{"formula": "the reaction Ir(MeCp)(chd)* → Ir(chd)* + (MeCp)* on Ir(111) precovered with 5.6 CO per nm²", "case": "1.61 nm² cell, chd: 1,3-cyclohexadiene", "xc": "harmonic transition-state theory on RPBE//rev-vdW-DF2", "remark": "includes a transfer of charge that depends on the cell, and is probably overstated; DFT didn't follow the whole path; the reactant is unbound in this method, so this means little", "log10 k_f(200 °C) in s⁻¹": -5.1, "log10 k_f(300 °C) in s⁻¹": -2.1, "log10 k_f(400 °C) in s⁻¹": 0.1}
{"formula": "reaction Mo(N(CH₃)₂)4* → Mo(N(CH₃)₂)3* + N(CH₃)₂* on Mo(321) precovered with 5.4 Si per nm²", "case": "slab cell with a surface area of 1.67 nm²", "xc": "harmonic transition-state theory on r²SCAN+rVV10//rev-vdW-DF2", "remark": "the same calculation in rev-vdW-DF2 missed its lab check on clean surfaces' barriers; the barrier may be too high, as the path starts above the reactants' lowest state; only an estimate, as no saddle converged; may be too fast, as any rise to the separated fragments isn't counted", "log10 k_f(200 °C) in s⁻¹": 7.0, "log10 k_f(300 °C) in s⁻¹": 8.1, "log10 k_f(400 °C) in s⁻¹": 8.9, "log10 of the reactive sticking coefficient at 300 °C": 0.0}
{"formula": "reaction Rh(cod)(Cp)* → Rh(cyclo[CCHCHCHCH])(cod)* + H* on Rh(211) precovered with 7.9 O per nm²", "case": "1.78 nm² cell, cod: 1,5-cyclooctadiene", "xc": "harmonic transition-state theory on rev-vdW-DF2", "remark": "this method missed its lab check on clean surfaces' barriers; the surface itself rearranges; the layer rearranges into a higher form than its reference, and a lower one may exist; an adsorbate's ring lies on the surface, and has nearly left its metal; may be too fast, as any rise to the separated fragments isn't counted", "log10 k_f(200 °C) in s⁻¹": 3.7, "log10 k_f(300 °C) in s⁻¹": 5.5, "log10 k_f(400 °C) in s⁻¹": 6.8}